Q: What does ωB97M-V//ωB97X-D3(BJ) give for gaseous CHF2Br (name: bromodifluoromethane) (remark: not checked against measurements)?
A: The adiabatic electron affinity (the anion is in loosely held pieces) is 0.80 eV.

Task: estimate the CCSD(T)//PBE0-D3(BJ) result for the gas-phase reaction AlH2(NMe2) → AlH3 + MeN=CH2 (remark: not checked against measurements).
Answer: reaction enthalpy at 298 K 188.9 kJ/mol

Task: estimate the transition-state theory on rev-vdW-DF2//r2SCAN+rVV10 result for the reaction O-H* + MoF6 → O-MoF5* + HF on OH- and NH-terminated β-Si3N4(0001) (6.0 OH/nm², 6.0 NH/nm²) (surface cell area 1.50 nm², p = 10 Pa) (remark: this method missed its lab check on sticking probabilities; includes a surface proton's move; the slab has a lower form).
Answer: log10 of the net rate per site in s⁻¹, ignoring competing reactions (150 °C) -6.9, log10 of the net rate per site in s⁻¹, ignoring competing reactions (250 °C) -5.6, log10 of the net rate per site in s⁻¹, ignoring competing reactions (350 °C) -4.6 and log10 of the net rate per site in s⁻¹, ignoring competing reactions (450 °C) -3.9

Q: What does ωB97M-V//r2SCAN+rVV10 give for an inhibitor layer of methanethiol (bound by MeSH + OH* → CH3S* + H2O) on amorphous HfO2 with 6.7 OH per nm² (1.19 nm² cell) (remark: r2SCAN+rVV10 missed its lab check on layers' densities and losses; one patch of a glass that a learned potential made)?
A: The reaction energy per added molecule (from 0 to 0.8 per nm²) is 0.08 eV, the reaction energy per added molecule (from 0.8 to 1.7 per nm²) is 0.10 eV, the reaction energy per added molecule (from 1.7 to 2.5 per nm²) is -0.10 eV, the reaction energy per added molecule (from 2.5 to 3.3 per nm²) is 0.31 eV and the reaction energy per added molecule (from 3.3 to 4.2 per nm²) is 0.61 eV.

Q: What does PBEsol on HSE06 geometries give for a vacancy–H defect pair (V_Si–H_i) in diamond cubic silicon (charge -1, spin 1, about C3v symmetry, nucleus: Si with 3 Si at 2.34 to 2.37 Å, with the most spin, mean of 3 alike) (remark: the ground state is unsure; the isotropic part lacks core polarization)?
A: The isotropic ²⁹Si hyperfine coupling a is -190 MHz and the axial ²⁹Si hyperfine coupling b (A∥ = a + 2b) is -14.4 MHz.

Q: What does r2SCAN + Landauer transport give for Si at the Σ5 (210)[001] symmetric tilt grain boundary in fcc Ir (substituting for Ir, 1.21 solute atoms per nm²) (remark: this method missed its lab check on pure metals' clean boundaries; may not be converged)?
A: The specific resistance added to the clean boundary's is 0.112 fΩ m², the specific resistance is 0.568 fΩ m², the mean electron reflection probability is 53.8 % and the Landauer conductance per area is 0.9476 ×10¹⁵ S/m².

Q: What does PBEsol give for Hf-substituted Ruddlesden-Popper Sr3Ti2O7 (2 Hf on Ti sites per 2 f.u.) (lowest arrangement found, stress-free, space group Cc, the ideal Ruddlesden-Popper cell's axes a ≤ b, single domain at 0 K and fixed strain) (remark: the same calculation in r2SCAN+rVV10 missed its lab check; the cell is polar, so this may be a frozen ferroelectric's response)?
A: The lowest principal static permittivity is 20.0, the middle principal static permittivity is 44.5 and the highest principal static permittivity is 48.4.

Q: What does rev-vdW-DF2//r2SCAN+rVV10 give for the etch step (*O)SiF3 + CHF3(g) → *OCHF2 + SiF4(g) (CHF3 breaking the last Si-O back bond; once the site has reacted with 1 HF) on amorphous SiO2 with a surface F coverage of 4.1 nm⁻² (Si site with initial Si-F bond lengths of 1.56, 1.57 and 1.57 Å and Si-O of 1.61 Å, cleavage of the 1.61 Å bond, 1.45 nm² surface cell) (remark: r2SCAN+rVV10 missed its lab check on barriers; one patch of a glass that a learned potential made; one site of one small amorphous model; the surface is metastable, as it has a lower form)?
A: The activation barrier (from the adsorbed state) is 2.38 eV, the transition-state energy (relative to the separated reactants) is 2.22 eV, the reverse barrier (from the adsorbed products) is 2.45 eV and the overall barrier (largest rise from any state to a later one, desorption included) is 2.38 eV.

Q: What does r2SCAN give for an O atom (bonded to 3 In and 1 Ga; 3.71 Å from the defect) at interstitial H (charge -1; as a hydroxyl; nearest metals Zn at 2.6 Å, Ga at 2.6 Å, In at 2.8 Å, Ga at 2.9 Å and Zn at 3.3 Å) in amorphous In-Ga-Zn oxide (In:Ga:Zn = 3:2:1) (remark: such values missed their lab check; a learned potential made the glass; metals trap two of the electrons, and in HSE06 such forms are almost never as stable as charge +1; includes a lasting rearrangement of the glass)?
A: The quadrupole coupling C_Q of ¹⁷O is -1.52 MHz and the field-gradient asymmetry η is 0.77.

Q: What does RPBE//rev-vdW-DF2 give for the reaction Al(N(CH3)2)3* + Ta(CH3)3Cl2* → Al(N(CH3)2)3Cl* + Ta(CH3)3Cl* on Al-terminated Al3Ta(110) (remark: an adsorbed state has a lower form, perhaps behind a barrier)?
A: The activation barrier from the separately adsorbed reactants is 1.56 eV.

Task: estimate the r2SCAN+rVV10 result for ferroelectric orthorhombic (Pca2_1) Hf0.5Zr0.5O2(001) sandwiched between short-circuited Mo(001) electrodes (8 cation planes thick, ordered alloy, bcc Mo strained to fit the film, abrupt single-domain model, polarization counted from cubic fluorite, planes counted from the interface that the polarization points away from) (remark: not checked against measurements; the electrode is strained by up to 5.6%).
Answer: out-of-plane polar cation-anion offset in cation plane 2 0.31 Å, out-of-plane polar cation-anion offset in cation plane 3 0.31 Å, out-of-plane polar cation-anion offset in cation plane 4 0.31 Å, out-of-plane polar cation-anion offset in cation plane 5 0.31 Å, out-of-plane polar cation-anion offset in cation plane 6 0.32 Å and out-of-plane polar cation-anion offset in cation plane 7 0.33 Å

Task: estimate the r2SCAN+rVV10 result for a freestanding Hf0.5Zr0.5O2 membrane with (100) faces and 8 cation layers, derived from the tetragonal P42/nmc polymorph (indexing cell: 3.6 × 3.6 × 5.2 Å, cation order: alternating Hf/Zr planes, surface cell: 2×1, adsorbates: none) (remark: not checked against measurements; it may have no barrier to the lower form; only metastable).
Answer: surface stress along the cell's 10.36 Å edge (positive if tensile) 0.45 N/m, surface stress perpendicular to the cell's 10.36 Å edge (positive if tensile) 7.82 N/m and magnitude of the shear surface stress along the cell's 10.36 Å edge 0.20 N/m

Q: What does rev-vdW-DF2//r2SCAN+rVV10 give for atomic Cl adsorbed on diamond(111), with one H on each top C atom (surface concentration 1.14E14 cm-2) (remark: not checked against measurements; the gap nearly closes, so it's sensitive to the cell and method)?
A: The adsorption energy (negative if bound) is -1.30 eV and the adsorption energy (against half a free Cl2 molecule) is 0.12 eV.

Q: What does ωB97M-V//PBE0-D3(BJ) give for the gas-phase reaction AsH2(tBu) + H2O → AsH(tBu)(OH) + H2 (remark: not checked against measurements)?
A: The reaction enthalpy at 298 K is 25.2 kJ/mol, the Gibbs energy of reaction at 298 K and 1 bar is 33 kJ/mol, the Gibbs energy of reaction at 500 K and 1 bar is 38 kJ/mol and the Gibbs energy of reaction at 700 K and 1 bar is 42 kJ/mol.

Q: What does TASK on r2SCAN+rVV10 geometries give for a tetragonal P4mm BaTiO3(001) ferroelectric capacitor with Au(001) electrodes under short-circuit boundary conditions (16 cation-containing layers, TiO2/BaO lower/upper terminations, face-centred cubic Au strained into registry with the film, atomically abrupt, monodomain, after spontaneous down-to-up polarization reversal) (remark: not checked against measurements; sensitive to the k-mesh; a band edge is near the Fermi level in r2SCAN+rVV10, so carriers may spill into the film)?
A: The out-of-plane electric field in the film (negative if it opposes the polarization) is 0.6 MV/cm.

Q: What does HSE06-D3//r2SCAN+rVV10 give for In(NMe2)3 adsorbed on bare amorphous InGaZnO4 (coverage 0.86 × 10¹⁴ cm⁻², molecular state) (remark: not checked against measurements; one small patch, and a learned potential made the glass; counts from the monomer, though the vapour can be largely dimers)?
A: The adsorption energy (negative if bound) is -4.52 eV.